DFT results

Pb7SiO16 [Immm] by r²SCAN -> formation energy per atom -1.13 eV atom⁻¹
KCa(CO3)F [P-6m2, #187] by r²SCAN -> formation energy per atom -2.62 eV atom⁻¹
β-Hf by r²SCAN -> formation energy per atom 0.21 eV atom⁻¹
Y2AlGe3 [Pnma, #62] by GGA-PBEsol -> formation energy per atom -0.72 eV atom⁻¹
C15b Laves phase MgCu4Sn by r²SCAN -> formation energy per atom -0.12 eV atom⁻¹
scheelite-type CaMoO4 by r2SCANh -> formation energy per atom -2.73 eV atom⁻¹; vs measured: formation enthalpy = -369.5 kcal/mol (298 K)
La3AlO6 [R-3, #148] by HSE -> formation energy per atom -3.33 eV atom⁻¹
alpha-BaCu2S2 by r²SCAN -> formation energy per atom -1.12 eV atom⁻¹
Tb6In2C [Fm-3m, #225] by r²SCAN -> formation energy per atom -0.54 eV atom⁻¹
Pt5Ag7 [Pm, #6] by vdW-DF3-opt2 -> formation energy per atom -0.01 eV atom⁻¹
Sn(SCN)2 [P-1, #2] by r2SCAN+rVV10 -> formation energy per atom 0.12 eV atom⁻¹
Ba5Pt2Au2 [Cmce, #64] by r²SCAN -> formation energy per atom -0.78 eV atom⁻¹
MgSnAsP [I212121, #24] by r2SCANh -> formation energy per atom -0.42 eV atom⁻¹
Ca2LaSi4 [Immm, #71] by r²SCAN -> formation energy per atom -0.65 eV atom⁻¹
BaCaAg [P21/c, #14] by r²SCAN -> formation energy per atom -0.18 eV atom⁻¹
Bi2SiSe4 [R3m, #160] by r2SCAN+rVV10 -> formation energy per atom -0.25 eV atom⁻¹